Simulation summary

Formula & Space group & Functional & N$_v$*K* for holes (HSE06) & m$_h$* in the lightest direction (HSE06) [m₀] & HSE06 hole effective mass along the heaviest direction [m₀] & Assured hole Fermi surface complexity factor (HSE06) & Assured hole DOS mass m$_{dh}$ calculated with the HSE06 hybrid functional [m₀] \\
\hline
rhombohedral lithium tantalum oxide (LiTaO$_2$) & #160 & HSE06 & 1.0 & 0.57 & 1.07 & 1.0 & 0.68 \\